Calculated properties

HfTi3N4 in Pm-3m
functional: PET-OMat-S (machine-learned potential)
cell volume per atom: 10.2 A^3/atom

Bi2S3 in P21/m, on the lattice of Bi2Se3
functional: PET-OMat-S (machine-learned potential)
lowest zone-center optical phonon frequency (negative if imaginary): 32.80 cm^-1

zinc-blende SiGe in F-43m, +1.5% biaxial strain in the (111) plane
functional: r2SCAN meta-GGA
strain-induced change in total energy: 5.836 meV/atom
average in-plane stress (tensile positive): 2.960 GPa

K4GaBr5 in #79, +1% biaxial strain in the (001) plane
functional: WC
calculated band gap: 3.32 eV

CrCu3Te4 in #215
functional: HISS
total magnetic moment per atom: 0.15 μB/atom

Sc3In3Ga2N8 in #10, +2.4% biaxial strain in the (010) plane
functional: r²SCAN+D3(BJ)+SOC
cell volume per atom: 11.7 A^3/atom

Mg2Ni3As in R-3m
functional: HSE06 hybrid DFT
cell volume per atom: 13.5 A^3/atom

TiTaMg2 in #123
functional: r²SCAN+rVV10
heat of formation: 0.28 eV per atom